Computed values

1. RuO3 [P6322]: r²SCAN critical temperature for superconductivity with Coulomb parameter μ* = 0.10 0.00 K, critical temperature for superconductivity with Coulomb parameter μ* = 0.16 0.00 K